{"compound": "BeSO₄", "space_group": "I-4", "method": "r2SCAN+rVV10", "bulk modulus K [GPa]": 39}
{"compound": "Mo₂NiO₇", "space_group": "P-1", "method": "r2SCAN+U+rVV10", "cell volume per atom [Å³ per atom]": 11.8}
{"compound": "YSeF", "space_group": "R-3m", "method": "r2SCAN+rVV10", "net spin moment [μB per atom]": 0.00}
{"compound": "ZnAu3GaSe4", "space_group": "P21", "method": "r2SCAN+rVV10", "cell volume per atom [Å³ per atom]": 24.0}
{"compound": "Ni₂CuO₃", "space_group": "C2/c", "method": "r2SCAN+U", "maximum atomic magnetic moment μ_max [μ_B]": 1.64, "spontaneous magnetization [T]": 0.00}
{"compound": "Y₅B", "space_group": "R-3m", "method": "r2SCAN meta-GGA", "cell volume per atom [Å³ per atom]": 27.7}
{"compound": "Nb₅FeO₁₄", "space_group": "C2/m", "method": "r2SCAN meta-GGA", "shear modulus of elasticity [GPa]": 59, "tensile modulus [GPa]": 157}
{"compound": "Al₂Au₂Sc", "space_group": "Pbcm", "system": "ISPIN = 1", "method": "r2SCAN meta-GGA", "crystallographic density Dx [g/cc]": 9.32, "E_coh [eV per atom]": 4.27, "electronic density of states at the Fermi level N(EF) [per eV per atom]": 0.39}
{"compound": "K2Fe2TiO6", "space_group": "C2221", "method": "HSE06 hybrid DFT", "net spin moment [μB per atom]": 0.00}
{"compound": "IrLi₂TeSe₅", "space_group": "P2₁2₁2₁", "method": "r2SCAN meta-GGA", "net spin moment [μB per atom]": 0.00}
{"compound": "VNbTi₂", "space_group": "Fm-3m", "method": "r2SCAN meta-GGA", "maximum atomic magnetic moment μ_max [μ_B]": 2.07, "spontaneous magnetization [T]": 0.28, "magnitude of the spin polarization at the Fermi level [%]": 10}
{"compound": "Sn2SiTe6", "space_group": "Cm", "method": "r2SCAN+rVV10", "cell volume per atom [Å³ per atom]": 34.6}